{"compound": "lead-tin yellow type I", "space_group": "I4/mmm, no. 139", "system": "keeping the Ba2SnO4 lattice", "method": "AM05", "calculated smallest direct gap [eV]": 2.190}
{"compound": "Al5AuMoTa", "space_group": "Pmm2, no. 25", "system": "biaxially strained by +1% in the (100) plane, cell otherwise fixed", "method": "vdW-DF-cx", "calculated band gap [eV]": 0.00}